Computed values

formula  symmetry  functional  result
ordered In0.5Ga0.5S  I4/mcm, No. 140  DFT (r2SCAN)  nearest-neighbour Ga–S distance 2.30 angstrom; nearest-neighbour spacing d(In–In) 3.04 angstrom
Ag3 Pt1 Y4  P4/mmm, No. 123  DFT (r2SCAN)  optical reflectivity R at 450 nm 33 %; optical reflectivity R at 550 nm 40 %; optical reflectivity R at 633 nm 52 %; optical reflectivity R at 650 nm 55 %
Ag1 Br2 I4 Tl5  Amm2, No. 38  r²SCAN+rVV10  calculated minimum direct band gap with spin-orbit coupling 1.53 eV
Au4 Ge3 Si1 Sr2  P-4m2, No. 115  DFT (r2SCAN)  calculated VBM–CBM gap 0.0 eV
Ca3 Pt2 Sr4  C2/m, No. 12  DFT (r2SCAN)  ΔH_f -0.5 eV per atom
ordered HfSb0.5As0.5  P63/mmc, No. 194  DFT (r2SCAN)  interband ε_2 at 0.5 eV 54; interband ε_2 at 0.75 eV 41; interband ε_2 at 1 eV 34; interband ε_2 at 1.25 eV 28; interband ε_2 at 1.5 eV 22; interband ε_2 at 2 eV 16
MoPt2GeSi2  Pmc21  DFT (r2SCAN)  DOS at E_F 0.19 per eV per atom
V2W5  C2/m  DFT (r2SCAN)  modulus of elasticity in shear 119 GPa; Young's modulus of elasticity 314 GPa; Poisson coefficient 0.32; mass density 16 g/cm^3; bulk modulus under hydrostatic loading 284 GPa; A^U 0.18